{"formula": "CaOCl", "sg": "C2/m", "xc": "rev-vdW-DF2", "average volume per atom [Å³ per atom]": 19.4}
{"formula": "orthorhombic TiTaNbMo5", "sg": "Immm", "xc": "PBEsol", "average volume per atom [Å³ per atom]": 15.8}
{"formula": "tetragonal RhPtNiAl3", "sg": "P4mm", "xc": "r2SCAN", "average volume per atom [Å³ per atom]": 13.1}
{"formula": "vacancy-ordered double perovskite Rb2SnBr6", "sg": "Fm-3m", "xc": "LDA", "average volume per atom [Å³ per atom]": 30.6}
{"formula": "AgCuF6", "sg": "R-3", "xc": "r2SCAN", "average volume per atom [Å³ per atom]": 12.5}
{"formula": "hexagonal LuTeH", "sg": "P-6m2", "xc": "r2SCAN", "average volume per atom [Å³ per atom]": 18.3}
{"formula": "monoclinic Ti3Pt2Ni", "sg": "P2_1/m", "xc": "MACE-MPA-0 (machine-learned potential)", "average volume per atom [Å³ per atom]": 15.3}
{"formula": "tetragonal Ag2CdGeS4", "sg": "I-42m", "xc": "r2SCAN", "average volume per atom [Å³ per atom]": 23.0}